Calculated properties

Compound; Space group; Method; Computed direct band gap [eV]
Li2TlAsTe4; I-42m; r2SCAN+rVV10; 0.385